Calculated properties

Within r²SCAN+rVV10, amorphous Hf85Sc15 oxynitride with 50% N (remark: a learned potential made the glass; this method failed its lab check; its conductivities tend to be low) is found to have an Allen–Feldman (AF) thermal conductivity at T = 300 K of 0.797 W/m-K and a Dth at 300 K of 0.326 mm²/s.
Within r²SCAN+rVV10, amorphous TeO2–WO3–Na2O–Nb2O5 (70 mol% TeO2, 19 mol% WO3, 7 mol% Na2O, 4 mol% Nb2O5) (remark: a learned potential made the glass; this method failed its lab check; its conductivities tend to be low) is found to have an Allen–Feldman (AF) thermal conductivity at T = 300 K of 0.501 W/m-K and a Dth at 300 K of 0.238 mm²/s.
Within r²SCAN+rVV10, amorphous As0.1Sb0.21Se0.69 (remark: a learned potential made the glass; this method failed its lab check; its conductivities tend to be low) is found to have an Allen–Feldman (AF) thermal conductivity at T = 300 K of 0.156 W/m-K and a Dth at 300 K of 0.117 mm²/s.
amorphous hafnium aluminum oxynitride (Al/(Hf+Al) = 0.24, N/(N+O) = 0.5) was studied in r²SCAN+rVV10 (remark: a learned potential made the glass; this method failed its lab check; its conductivities tend to be low), where its Allen–Feldman (AF) thermal conductivity at T = 300 K equals 0.781 W/m-K and its Dth at 300 K equals 0.318 mm²/s.